DFT results

* MgHg4S2Se3 (R3m), -1.5% biaxial strain in the (0001) plane: DFT-PBEsol cell volume per atom 27 A^3/atom